Simulation summary

At the SevenNet-0 (machine-learned potential) level, Pt2MnMg [No. 47] shows a formation energy of -0.6 eV per atom.

According to BLYP, ZnCu2I4 [No. 121] has a formation energy of -0.4 eV per atom.

According to GGA-PBEsol, Au2CaSe2 [No. 164] has a formation energy of -0.6 eV per atom.

At the HSE level, Al8LaMg3 [No. 156] (remark: doubtful: it includes the strain energy of another functional's geometry) shows a formation energy of -0.2 eV per atom.

According to optPBE-vdW, Ca4TeSI2 [P2/m] has a formation energy of -1.7 eV per atom.

At the LDA level, InAgY4 [No. 123] shows a formation energy of -0.3 eV per atom.

According to mBEEF, Al2GaCuLa [No. 44] (remark: doubtful: it includes the strain energy of another functional's geometry) has a formation energy of -0.6 eV per atom.

According to OFR2, In4CuNi [No. 123] has a formation energy of -0.1 eV per atom.

At the r²SCAN+D3(BJ)-ATM level, AlCu2Hf [No. 194] shows a formation energy of -0.4 eV per atom.

According to mBEEF, Cd5MgS4Te2 [No. 8] has a formation energy of -0.8 eV per atom.

At the r²SCAN level, In2Pt2LaB [No. 123] shows a formation energy of -0.6 eV per atom.

According to PET-OMat-S (machine-learned potential), Ir4PtNb [No. 216] has a formation energy of 0.0 eV per atom.